NH2 adsorbed on fluorinated α-Al2O3(1-102), with 8.2 terminal F and 8.2 bridging F per nm² (coverage 0.82 per nm², intact) was studied in ωB97M-V//r²SCAN+rVV10 (remark: not checked against measurements; the surface is metastable, as it has a lower form; a bond of the surface opens), where its adsorption energy E_ads (negative = exothermic) equals -1.99 eV.